SiH3SiH2 adsorbate on RuSi(110) in the CsCl structure, terminated by both Ru and Si, carrying 13.4 preadsorbed O per nm² (slab cell with a surface area of 0.97 nm²) was studied in rev-vdW-DF2 (remark: the surface itself rearranges; the layer rearranges into a higher form than its reference, and a lower one may exist; the layer has a lower arrangement that the search missed; may include a further rebuilding of the surface), where its shortest bond from adsorbate Si to surface Ru equals 2.56 Å, its shortest bond from adsorbate Si to surface Si equals 2.84 Å, its longest Si-H bond length within the adsorbate equals 1.51 Å and its Si-Si bond length within the adsorbate equals 2.36 Å.